Computed values

harmonic transition-state theory on optB88-vdW//rev-vdW-DF2 predicts that the reaction CoH(tmeda)Cl* → Co(tmeda)Cl* + H* on Co(0001) (tmeda: tetramethylethylenediamine) (remark: the same calculation in rev-vdW-DF2 missed its lab check on barriers; only an estimate, as no saddle converged) has a log10 k_f(200 °C) in s⁻¹ of 8.4, a log10 k_f(300 °C) in s⁻¹ of 9.2 and a log10 k_f(400 °C) in s⁻¹ of 9.8.
RPBE ΔSCF on r2SCAN+rVV10 geometries gives a surface Ti atom (bonded to 5 N, and to O of the adsorbate; 0.1 Å below the adsorbate-free surface's top heavy atom; one of 2 alike) beside intact adsorbed RuCpEt(CO)2 on bare, unpassivated (100) TiN (adsorbate coverage of 0.86 per nm²) (remark: its lab check passed, but had no case like this; its calibration, in a metal, may not carry over) a Ti 2p3/2 core-level binding energy relative to E_F (calibrated against one experimental peak) of 454.95 eV.
r2SCAN predicts that interstitial N at the metastable form of the coincidence interface of RuAl(110) with O-terminated α-quartz SiO2(0001) (one solute atom per 1.26 nm², matched at 10:6 surface cells, rotated by 0°, SiO2 strained by 1.1% and -1%) (remark: not checked against measurements; an idealized interface, with no sites tried inside the SiO2; the partner has distorted; the clean interface may be only metastable; may not be fully relaxed; the host has moments that may be an artifact; the interface was relaxed in a higher electronic state; the conductor would break within itself first; the fracture surfaces are metastable; the bare oxygen-rich face may have a lower form) has an E_seg,FS (interstitial site in bulk RuAl, solute on the RuAl fracture surface, negative if favourable) of -1.73 eV.
CCSD(T)//ωB97X-D3(BJ) gives the gas-phase dissociative electron attachment e⁻ + Si(tBu)F3 → Si(tBu)F2⁻ + F (remark: not checked against measurements) a thermochemical threshold at 0 K of 5.30 eV.
r2SCAN+rVV10 gives antipolar orthorhombic (Pbca) ZrO₂ doped with 3.12 cat.% Be, charge-compensated by oxygen vacancies on 1.56% of the O sites (polar-phase (111) in-plane lattice, ε_∥ = 0%, this phase in its lowest-energy epitaxial orientation, single quasirandom Zr₃₁BeO₆₃ supercell) an average Bader charge per Be atom of 1.76 e, an average Bader charge per Zr atom of 2.69 e and an average Bader charge per O atom of -1.35 e.
PBEsol gives amorphous Ni36Al54C10 (melt-quenched) (remark: some light atoms bonded to each other; not fully relaxed; a learned potential made the glass) a typical d_NN(C–C) of 2.74 Å, a typical nearest-neighbour distance from C to Ni of 1.99 Å, a typical nearest-neighbour distance from C to Al of 2.02 Å, a typical d_NN(Ni–Ni) of 2.53 Å, a typical nearest-neighbour distance from Ni to Al of 2.36 Å and a typical d_NN(Al–Al) of 2.66 Å.
r2SCAN gives K at the Rh position (K(Rh)) in AlRh (space group Pm3̄m, no. 221) a K Bader charge of 0.40 e, an atomic magnetic moment of potassium of 0 μB, a V_rel of 14.4 Å^3, a minimum K-Al distance of 2.72 Å and a minimum K-Rh distance of 3.02 Å.
LAK on r2SCAN geometries predicts that an In atom (bonded to 5 O and 1 H; to 5 O without the defect; 1.92 Å from the defect) at an O vacancy with one H 4.1 Å away (charge -1; as H on metal; the missing O was bonded to 2 In and 2 Zn; the metals nearest to the vacant site are Zn at 1.6 Å, In at 1.8 Å, In at 2.5 Å, In at 3.1 Å and Zn at 3.3 Å) in amorphous InZnO_x (In/Zn = 1/1) (remark: such values missed their lab check, which had only other elements; a learned potential made the glass; metals trap two of the electrons, and in HSE06 such forms are almost never as stable as charge +1) has a nuclear quadrupole interaction constant C_Q(¹¹⁵In) of -192 MHz.
RPBE on rescaled rev-vdW-DF2 geometries gives Ir substituting for one Al atom at a depth of 4.0 Å in Al-terminated Al₃Ta(110) (remark: the same calculation in rev-vdW-DF2 missed its lab check on pure metals) an E_f(Ir_Al) with respect to solid Ir and Al of 0.48 eV.
r2SCAN ΔSCF on r2SCAN+rVV10 geometries gives a Ta atom (bonded to 5 Cl, and to F of the surface) of intact adsorbed TaCl5 on fluorinated monoclinic HfO2(-111), with 18.3 F per nm² (coverage 0.76 per nm²) (remark: its lab check passed, but had no case like this; the surface is metastable, as it has a lower form; partly dissociated, with a bond stretched by over 18%; its calibration, in a metal, may not carry over; a bond of the surface opens; less sure for a transition metal in a compound) a Ta 4f7/2 BE (vs. E_vac of the adsorbate-free surface, one-point calibration to experiment) of 34.35 eV.
HSE06 on r2SCAN geometries gives amorphous silicon oxycarbide with 9% C and without H, containing one interstitial Y atom (midgap Fermi level) (remark: not checked against measurements; the glass is a bond-switching model) a preferred charge state of 1 e.
HSE06 predicts that F at the O position paired with F at the O position (F(O)–F(O)) in α-Al₂O₃ (charge -1, spin 1/2, about C1 symmetry, nucleus: Al with 5 O at 1.84 to 2.06 Å, 2.61 Å from the atom with the most spin) (remark: this charge is never the stable one; the isotropic part lacks core polarization) has a ²⁷Al isotropic hyperfine coupling constant of 552 MHz and an axial part b of the aluminum-27 hyperfine interaction (A∥ = A_iso + 2b) of 21.9 MHz.